Computed values

cubic CrMn$_{2}$Ni(110) (Fm$\bar{3}$m, no. 225) (slab thickness = 6.0 Å) was studied in PET-OMat-S (machine-learned potential), where its surface energy equals 2.06 J/m2.
Within r²SCAN, carbon incorporated on the phosphorus sublattice ($\mathrm{C_{P}}$) (site 1 of 3) in monoclinic In$_{7}$N$_{3}$P$_{3}$As (Cm, no. 8) (1 in every 6 substituted) is found to have a substitution energy of 3.01 eV.
Within OFR2, rhombohedral Hf$_{2}$CS (R3m, no. 160) (remark: doubtful: it includes the strain energy of another functional's geometry) is found to have an energy of formation of -1.49 eV/atom.
tetragonal Sr$_{2}$Ca$_{2}$In$_{2}$N (I4$_{1}$/amd, no. 141) was studied in r²SCAN, where its lattice constant a equals 5.193 Å, its lattice constant c equals 28.57 Å, its density equals 4.301 g/cm³, its mean distance to the nearest neighbour equals 2.664 Å and its shortest distance between two atoms equals 2.345 Å.
monoclinic Ba$_{2}$Ga$_{2}$Al$_{2}$Se$_{7}$S (Cm, no. 8) was studied in PBEsol+D3 (remark: doubtful: it includes the strain energy of another functional's geometry), where its energy of mixing from BaGaAlS4 and BaGaAlSe4 in the P4/nbm structure equals 1.909 meV/atom.
hexagonal AuCu$_{3}$ (P6$_{3}$/mmc, no. 194) was studied in SCAN, where its density of states within about 0.4 eV of the Fermi level equals 0.312 states/eV per atom.
Selenium incorporated on the magnesium sublattice ($\mathrm{Se_{Mg}}$) in akimotoite (magnesium metasilicate) (1 in every 14 substituted) was studied in r²SCAN, where its substitution energy equals 9.31 eV.
Within r2SCAN+rVV10, phosphorus incorporated on the oxygen sublattice ($\mathrm{P_{O}}$) in monoclinic Cs$_{4}$RhO$_{4}$ (C2/m, no. 12) (1 in every 16 substituted) is found to have a theoretical gap between filled and empty levels of 0.208 eV.
Within MACE-MPA-0 (machine-learned potential), nickel incorporated on the platinum sublattice ($\mathrm{Ni_{Pt}}$) in tetragonal PtAl$_{8}$ (I4/mmm, no. 139) (1 in every 8 substituted) is found to have a substitution energy of 1.07 eV.
Germanium incorporated on the silicon sublattice ($\mathrm{Ge_{Si}}$) in hexagonal LaZnSi (P6$_{3}$/mmc, no. 194) (1 in every 12 substituted) was studied in PET-OMat-S (machine-learned potential), where its substitution energy equals -0.17 eV.
orthorhombic HfRhAl(001) (Pnma, no. 62) (slab thickness = 11.2 Å) was studied in r2SCAN+SOC (remark: doubtful: it includes the strain energy of another functional's geometry), where its surface energy equals 2.03 J/m2.
tetragonal Zr$_{3}$Ag$_{5}$(110) (P4/mmm, no. 123) (slab thickness = 7.1 Å) was studied in HISS (remark: doubtful: it includes the strain energy of another functional's geometry), where its surface energy equals 1.31 J/m2.
Within HSE06, a neutral Ga vacancy (3-fold site) in YGa6 (P4/nbm) (28-atom cell) is found to have a density of states within about 0.4 eV of the Fermi level of 0.226 states/eV per atom.
Within optPBE-vdW, cubic SnCoGe (F$\bar{4}$3m, no. 216) is found to have a density of states within about 0.4 eV of the Fermi level of 0.654 states/eV per atom.
Within r²SCAN, titanium incorporated on the hafnium sublattice ($\mathrm{Ti_{Hf}}$) in orthorhombic HfPd$_{2}$Cu (Pmmn, no. 59) (1 in every 8 substituted) is found to have a density of states within about 0.4 eV of the Fermi level of 0.409 states/eV per atom.
orthorhombic HfSnS$_{3}$Se(110) (Imm2, no. 44) (slab thickness = 5.2 Å) was studied in HSE06, where its theoretical band gap equals 1.99 eV.
Within r²SCAN, a neutral vacant platinum site ($\mathrm{Va_{Pt}}$) in tetragonal PtCu$_{2}$Al (I$\bar{4}$m2, no. 119) (32-atom simulation cell, with respect to the elemental phases) is found to have a defect formation energy of 2.47 eV.
cubic BaPdSn(001) (P2$_{1}$3, no. 198) (slab thickness = 3.5 Å) was studied in HISS (remark: doubtful: it includes the strain energy of another functional's geometry), where its surface energy equals 0.73 J/m2.
orthorhombic Fe$_{3}$Ga$_{2}$SiGe$_{3}$ (Cmcm, no. 63) was studied in GGA-PBEsol, where its energy of formation equals -0.23 eV/atom.
Nickel incorporated on the gallium sublattice ($\mathrm{Ni_{Ga}}$) in tetragonal Ga$_{2}$Te$_{5}$ (digallium pentatelluride) (I4/m, no. 87) (1 in every 8 substituted) was studied in r²SCAN, where its lattice constant a equals 8.138 Å, its lattice constant c equals 6.879 Å, its mean distance from the doped site to its 4 nearest neighbours equals 2.548 Å and its change in volume per atom equals -0.890 %.
tetragonal Cs$_{2}$ReFBr$_{5}$(100) (I4mm, no. 107) (slab thickness = 14.9 Å) was studied in HISS (remark: not the ground state), where its ionization energy equals 7.27 eV.
Tin incorporated on the aluminum sublattice ($\mathrm{Sn_{Al}}$) (10-fold site) in orthorhombic LaAl (Cmcm, no. 63) (1 in every 16 substituted) was studied in GGA-PBEsol, where its density of states within about 0.4 eV of the Fermi level equals 0.729 states/eV per atom.
Within HSE06, Pt substituting for Cu in Y2AuCuSi2 (P-6m2) (1 in 4) is found to have a density of states within about 0.4 eV of the Fermi level of 0.222 states/eV per atom.
rock-salt scandium arsenide(001) (Fm$\bar{3}$m, no. 225) (slab thickness = 8.1 Å) was studied in r²SCAN, where its surface energy equals 0.75 J/m2.
Within GGA-PBEsol, bromine incorporated on the sulfur sublattice ($\mathrm{Br_{S}}$) (next to 3 Hf and 3 Zr) in trigonal HfZr$_{3}$C$_{2}$S$_{2}$ (P3m1, no. 156) (1 in every 8 substituted) is found to have a substitution energy of 2.13 eV.
Within r²SCAN, the (110) surface of TaRu2In (Fm-3m) (6.7 Å film) (remark: doubtful) is found to have a density of states within about 0.2 eV of the Fermi level of 0.798 states/eV per atom.
A thin film exposing the (10$\bar{1}$0) face of CoPd (t$_{film}$ ≈ 9 Å, surface ∥ parent {211}_cubic, outermost Pd → Ir) was studied in GGA-PBEsol, where its net moment equals 1.03 μB/atom.
A neutral vacant tellurium site ($\mathrm{Va_{Te}}$) (site 2 of 2) in hexagonal SrPdTe (P$\bar{6}$m2, no. 187) (36-atom host supercell) was studied in BEEF-vdW, where its density of states within about 0.4 eV of the Fermi level equals 0.127 states/eV per atom.
Within GGA-PBEsol, a neutral vacant gold site ($\mathrm{Va_{Au}}$) (site 2 of 7) in triclinic SrPtAu$_{11}$ (P$\bar{1}$, no. 2) (26-atom simulation cell, with respect to the elemental phases) is found to have a defect formation energy of 0.93 eV.
A neutral vacant aluminum site ($\mathrm{Va_{Al}}$) (14-fold site) in tetragonal Rh$_{2}$CoAl$_{3}$ (P4/mmm, no. 123) (24-atom host supercell) was studied in r²SCAN, where its mean outward shift of the defect site's first shell of neighbours equals -0.015 Å and its largest shift of a host atom equals 0.074 Å.
Within GGA-PBEsol, neutral antisite titanium on the hafnium sublattice ($\mathrm{Ti_{Hf}}$) (site 2 of 4) in a sheet of Hf$_{4}$TiSSe$_{9}$ (30-atom host supercell) is found to have an ionization energy of 5.50 eV.
Within SevenNet-0 (machine-learned potential), Sr4Cu4Sc3AlN4 (I4mm) is found to have a transverse speed of sound in a polycrystal of 1.817 km/s and an elastic Debye temperature of 226.6 K.